Simulation summary

According to r²SCAN, PdSi4P4 (space group P1) (at 600 K) has a lattice thermal conductivity (a) of 5.2 W/(m K), a lattice thermal conductivity (b) of 5.2 W/(m K) and a lattice thermal conductivity (c) of 6.0 W/(m K).